| compound | symmetry | method | result |
|---|---|---|---|
| Sr2Pt7Al12 | P-6 | r2SCAN | reflectance (450 nm) 46 %; reflectance (550 nm) 53 %; reflectance (633 nm) 58 %; reflectance (650 nm) 58 % |
| Na2P2S6 | P21/m, no. 11 | r2SCAN shifted to the HSE06 gap | refractive index at long wavelengths 2.09; electronic permittivity 4.36; refractive index at 589 nm 2.18; birefringence at long wavelengths 0.217; birefringence at 589 nm 0.254; Abbe number 16 |
| Sr2PdPtN2 | Pmmm, no. 47 | r2SCAN | electrons per atom (filled shells, Pd 4d) 9.0; band centre from the Fermi level (filled shells, Pd 4d) -3.33 eV; electrons per atom (filled shells, Pt 5d) 8.6; band centre from the Fermi level (filled shells, Pt 5d) -3.84 eV; electrons per atom (filled shells, N 2p) 4.4; band centre from the Fermi level (filled shells, N 2p) -4.05 eV |
| 2H-WSe2 | P63/mmc | r2SCAN+rVV10 | electrons per atom (filled shells, W 5d) 5.0; band centre from the valence band top (filled shells, W 5d) -3.22 eV; electrons per atom (filled shells, Se 4p) 4.2; band centre from the valence band top (filled shells, Se 4p) -3.77 eV |